Simulation summary

A surface Hf atom (bonded to 6 O, and to Cl of the adsorbate; 1.4 Å below the adsorbate-free surface's top heavy atom; one of 4 alike) beside intact adsorbed ZrCl4 on clean (-111)-oriented monoclinic HfO2 surface (surface coverage 0.76 nm⁻²) was studied in PBEsol ΔSCF on r2SCAN+rVV10 geometries (remark: its lab check passed, but had no case like this; partly dissociated, with a bond stretched by over 18%; less sure for a transition metal in a compound), where its Hf 4f7/2 CLS relative to the substrate component equals 0.02 eV.